Simulation summary

formula	case	theory	result
the first transition state in the aqueous cleavage of the Ge-Si bond of GeH(SiH3)(OH)-SiH3 (a cluster model of SiGe) by OH⁻	3 further explicit waters, etchant at 1 mol/L, associative path; at this point: Ge-O forms and H transfer	B3LYP-D4/C-PCM	distance between the central Ge and the leaving Si 2.390 angstrom; magnitude of the imaginary frequency ν‡ 824 cm^-1; forming Ge–O bond distance 2.490 angstrom; angle between the forming bond and the leaving-group bond 81 deg
second intermediate in the aqueous cleavage of the Ge-Si bond of Ge(SiH3)(OH)2-SiH3 (a cluster model of SiGe) by water	3 further explicit waters, in pure water, associative path; at this point: with the bond broken and a new group on the center	B3LYP-D4/C-PCM	distance between the central Ge and the leaving Si 4.056 angstrom
second activated complex formed when an aqueous OH⁻ ion cleaves the germanium–silicon bond of the SiGe model compound Ge(GeH3)2(OH)-SiH3	3 further explicit waters, etchant at 1 mol/L, associative path; at this point: Ge-Si breaks	B3LYP-D4/C-PCM	distance between the central Ge and the leaving Si 3.540 angstrom; magnitude of the imaginary frequency ν‡ 48 cm^-1
second TS in the aqueous Ge-Si bond-breaking reaction between H3PO4 and the Ge(SiH3)(OH)2-SiH3 cluster model of SiGe	3 further explicit waters, etchant at 1 mol/L, direct path with no adduct; at this point: 2 H transfers	B3LYP-D4/C-PCM	distance between the central Ge and the leaving Si 4.413 angstrom; magnitude of the imaginary frequency ν‡ 1120 cm^-1
the first intermediate in the aqueous oxidation of the Ge-Si bond of GeH(SiH3)2-SiH3 (a cluster model of SiGe) by HO2⁻	3 further explicit waters, etchant at 1 mol/L, multistep oxidation; at this point: with the bond whole	B3LYP-D4/C-PCM	distance between the central Ge and the leaving Si 2.627 angstrom
second transition state in the aqueous oxidation of the Ge-Si bond of GeH2(SiH3)-SiH3 (a cluster model of SiGe) by H2O2 with F⁻	3 further explicit waters, etchant at 1 mol/L, its parts already together, multistep oxidation; at this point: Ge-Si breaks	B3LYP-D4/C-PCM	distance between the central Ge and the leaving Si 3.913 angstrom; magnitude of the imaginary frequency ν‡ 43 cm^-1
the transition state in the aqueous cleavage of the Ge-Si bond of Ge(SiH3)2(OH)-SiH3 (a cluster model of SiGe) by water	3 further explicit waters, in pure water, direct path with no adduct; at this point: Ge-O forms, Ge-Si breaks and H transfer	B3LYP-D4/C-PCM	distance between the central Ge and the leaving Si 3.547 angstrom; magnitude of the imaginary frequency ν‡ 47 cm^-1; forming Ge–O bond distance 1.934 angstrom; angle between the forming bond and the leaving-group bond 65 deg
second transition state in the aqueous oxidation of the Ge-Si bond of Ge(SiH3)(OH)2-SiH3 (a cluster model of SiGe) by H2O2 with F⁻	3 further explicit waters, etchant at 1 mol/L, its parts already together, multistep oxidation; at this point: Si-O forms, Ge-Si breaks and H transfer	B3LYP-D4/C-PCM	distance between the central Ge and the leaving Si 4.028 angstrom; magnitude of the imaginary frequency ν‡ 547 cm^-1
second intermediate in Ge–Si bond cleavage of GeH(OH)2-SiH3 (SiGe cluster model) by HF in water	3 further explicit waters, etchant at 1 mol/L, associative path; at this point: with the bond broken and a new group on the center	B3LYP-D4/C-PCM	distance between the central Ge and the leaving Si 4.287 angstrom; Ge–F distance to the incoming group 1.779 angstrom; angle between the newly formed bond and the leaving-group bond 76 deg
transition state in the aqueous cleavage of the Ge-Si bond of GeH(GeH3)(SiH3)-SiH3 (a cluster model of SiGe) by HF	3 further explicit waters, etchant at 1 mol/L, direct path with no adduct; at this point: Ge-F forms, Ge-Si breaks and 3 H transfers	B3LYP-D4/C-PCM	distance between the central Ge and the leaving Si 3.411 angstrom; magnitude of the imaginary frequency ν‡ 727 cm^-1; forming Ge–F bond distance 1.861 angstrom; angle between the forming bond and the leaving-group bond 177 deg
gaseous Ge(SiMe3)4	-	PBE0-D3(BJ)	d(Ge-Si), centre to ligand 2.376 angstrom; q_IAO of the central Ge -0.36 e; QTAIM atomic charge q(Ge) at the central atom -0.77 e
first intermediate in the aqueous cleavage of the Ge-Si bond of GeH3-SiH3 (a cluster model of SiGe) by F⁻	3 further explicit waters, etchant at 1 mol/L, direct path with no adduct; at this point: with the bond broken and a new group on the center	B3LYP-D4/C-PCM	distance between the central Ge and the leaving Si 3.550 angstrom; Ge–F distance to the incoming group 1.855 angstrom; angle between the newly formed bond and the leaving-group bond 163 deg
second transition state in the aqueous oxidation of the Ge-Si bond of Ge(OH)3-SiH3 (a cluster model of SiGe) by H2O2	3 further explicit waters, etchant at 1 mol/L, multistep oxidation; at this point: Ge-Si breaks and H transfer	B3LYP-D4/C-PCM	distance between the central Ge and the leaving Si 2.589 angstrom; magnitude of the imaginary frequency ν‡ 132 cm^-1
second intermediate in the aqueous oxidation of the Ge-Si bond of Ge(SiH3)(OH)2-SiH3 (a cluster model of SiGe) by H2O2 with F⁻	3 further explicit waters, etchant at 1 mol/L, its parts already together, multistep oxidation; at this point: with the bond broken and nothing in its place	B3LYP-D4/C-PCM	distance between the central Ge and the leaving Si 5.203 angstrom
second transition state in the aqueous cleavage of the Ge-Si bond of Ge(SiH3)(OH)2-SiH3 (a cluster model of SiGe) by HF2⁻ with NH4⁺	3 further explicit waters, etchant at 1 mol/L, its parts already together, associative path; at this point: Ge-Si breaks	B3LYP-D4/C-PCM	distance between the central Ge and the leaving Si 3.645 angstrom; magnitude of the imaginary frequency ν‡ 54 cm^-1
second transition state in the aqueous oxidation of the Ge-Si bond of Ge(SiH3)(OH)2-SiH3 (a cluster model of SiGe) by H2O2	4 further explicit waters, etchant at 1 mol/L, multistep oxidation; at this point: Ge-O forms, Ge-Si breaks, O-O breaks and 3 H transfers	B3LYP-D4/C-PCM	distance between the central Ge and the leaving Si 2.778 angstrom; magnitude of the imaginary frequency ν‡ 412 cm^-1; forming Ge–O bond distance 2.575 angstrom; angle between the forming bond and the leaving-group bond 37 deg
fourth transition state in the aqueous oxidation of the Ge-Si bond of Ge(OH)2F-SiH3 (a cluster model of SiGe) by H2O2	3 further explicit waters, etchant at 1 mol/L, multistep oxidation; at this point: Ge-O forms, O-O breaks and 3 H transfers	B3LYP-D4/C-PCM	distance between the central Ge and the leaving Si 6.360 angstrom; magnitude of the imaginary frequency ν‡ 485 cm^-1; forming Ge–O bond distance 2.318 angstrom; angle between the forming bond and the leaving-group bond 39 deg
the fifth transition state in the aqueous oxidation of the Ge-Si bond of Ge(OH)3-SiH3 (a cluster model of SiGe) by HO2⁻	3 further explicit waters, etchant at 1 mol/L, multistep oxidation; at this point: Ge-O forms, O-O breaks and 2 H transfers	B3LYP-D4/C-PCM	distance between the central Ge and the leaving Si 4.734 angstrom; magnitude of the imaginary frequency ν‡ 483 cm^-1; forming Ge–O bond distance 2.383 angstrom; angle between the forming bond and the leaving-group bond 101 deg
intermediate in the aqueous oxidation of the Ge-Si bond of GeH2(SiH3)-SiH3 (a cluster model of SiGe) by HO2⁻	3 further explicit waters, etchant at 1 mol/L, multistep oxidation; at this point: with the bond whole	B3LYP-D4/C-PCM	distance between the central Ge and the leaving Si 2.595 angstrom
transition state in the aqueous cleavage of the Ge-Si bond of GeH2(SiH3)-SiH3 (a cluster model of SiGe) by HF2⁻ with NH4⁺	3 further explicit waters, etchant at 1 mol/L, its parts already together, direct path with no adduct; at this point: Ge-F forms, Ge-Si breaks and H transfer	B3LYP-D4/C-PCM	distance between the central Ge and the leaving Si 3.210 angstrom; magnitude of the imaginary frequency ν‡ 147 cm^-1; forming Ge–F bond distance 1.885 angstrom; angle between the forming bond and the leaving-group bond 163 deg
third transition state in the aqueous cleavage of the Ge-Si bond of Ge(OSiH3)2(SiH3)-SiH3 (a cluster model of SiGe under its native oxide) by F⁻	3 further explicit waters, etchant at 1 mol/L, associative path; at this point: H transfer	B3LYP-D4/C-PCM	distance between the central Ge and the leaving Si 4.217 angstrom; magnitude of the imaginary frequency ν‡ 718 cm^-1
second transition state in the aqueous oxidation of the Ge-Si bond of Ge(SiH3)(OH)2-SiH3 (a cluster model of SiGe) by peracetic acid	3 further explicit waters, etchant at 1 mol/L, multistep oxidation; at this point: Si-O forms and Ge-O breaks	B3LYP-D4/C-PCM	distance between the central Ge and the leaving Si 2.405 angstrom; magnitude of the imaginary frequency ν‡ 91 cm^-1
first transition state in the aqueous oxidation of the Ge-Si bond of Ge(SiH3)(OH)2-SiH3 (a cluster model of SiGe) by H2O2 with H3O⁺	3 further explicit waters, etchant at 1 mol/L, its parts already together, multistep oxidation; at this point: Si-O forms and 2 H transfers	B3LYP-D4/C-PCM	distance between the central Ge and the leaving Si 2.441 angstrom; magnitude of the imaginary frequency ν‡ 667 cm^-1
second transition state in the aqueous oxidation of the Ge-Si bond of Ge(OSiH3)3-SiH3 (a cluster model of SiGe under its native oxide) by H2O2	3 further explicit waters, etchant at 1 mol/L, multistep oxidation; at this point: Ge-Si breaks	B3LYP-D4/C-PCM	distance between the central Ge and the leaving Si 2.657 angstrom; magnitude of the imaginary frequency ν‡ 170 cm^-1
the second intermediate in the aqueous cleavage of the Ge-Si bond of GeH(SiH3)F-SiH3 (a cluster model of SiGe) by F⁻	3 further explicit waters, etchant at 1 mol/L, associative path; at this point: with the bond broken and a new group on the center	B3LYP-D4/C-PCM	distance between the central Ge and the leaving Si 4.502 angstrom; Ge–O distance to the incoming group 2.169 angstrom; angle between the newly formed bond and the leaving-group bond 43 deg
second intermediate in the aqueous cleavage of the Ge-Si bond of Ge(OSiH3)2(SiH3)-SiH3 (a cluster model of SiGe under its native oxide) by F⁻	3 further explicit waters, etchant at 1 mol/L, associative path; at this point: with the bond broken and a new group on the center	B3LYP-D4/C-PCM	distance between the central Ge and the leaving Si 4.239 angstrom; Ge–F distance to the incoming group 1.905 angstrom; angle between the newly formed bond and the leaving-group bond 135 deg
second transition state in the aqueous cleavage of the Ge-Si bond of GeH2(SiH3)-SiH3 (a cluster model of SiGe) by water (helped by F⁻)	3 further explicit waters, etchant at 1 mol/L, direct path with no adduct; at this point: 2 H transfers	B3LYP-D4/C-PCM	distance between the central Ge and the leaving Si 4.171 angstrom; magnitude of the imaginary frequency ν‡ 903 cm^-1
second transition state in the aqueous oxidation of the Ge-Si bond of Ge(OSiH3)2(SiH3)-SiH3 (a cluster model of SiGe under its native oxide) by H2O2	3 further explicit waters, etchant at 1 mol/L, multistep oxidation; at this point: Ge-O forms, O-O breaks and 2 H transfers	B3LYP-D4/C-PCM	distance between the central Ge and the leaving Si 3.141 angstrom; magnitude of the imaginary frequency ν‡ 34 cm^-1; forming Ge–O bond distance 2.920 angstrom; angle between the forming bond and the leaving-group bond 33 deg
first intermediate in the cleavage of the Ge–Si bond of the SiGe cluster model Ge(GeH3)2(OH)-SiH3 by OH⁻ in water	3 further explicit waters, etchant at 1 mol/L, associative path; at this point: adduct	B3LYP-D4/C-PCM	distance between the central Ge and the leaving Si 2.387 angstrom
third intermediate in the aqueous oxidation of the Ge-Si bond of Ge(OH)3-SiH3 (a cluster model of SiGe) by H2O2	3 further explicit waters, etchant at 1 mol/L, multistep oxidation; at this point: with the bond broken and nothing in its place	B3LYP-D4/C-PCM	distance between the central Ge and the leaving Si 4.946 angstrom
the first transition state in the aqueous cleavage of the Ge-Si bond of Ge(SiH3)(OH)2-SiH3 (a cluster model of SiGe) by HF2⁻	4 further explicit waters, etchant at 1 mol/L, direct path with no adduct; at this point: Ge-F forms and Ge-Si breaks	B3LYP-D4/C-PCM	distance between the central Ge and the leaving Si 3.673 angstrom; magnitude of the imaginary frequency ν‡ 32 cm^-1; forming Ge–F bond distance 1.818 angstrom; angle between the forming bond and the leaving-group bond 158 deg
second TS of hydrolytic Ge–Si bond scission by H2O in aqueous Ge(SiH3)(OH)2-SiH3 (a molecular model of SiGe)	3 further explicit waters, in pure water, associative path; at this point: Ge-Si breaks	B3LYP-D4/C-PCM	distance between the central Ge and the leaving Si 3.405 angstrom; magnitude of the imaginary frequency ν‡ 98 cm^-1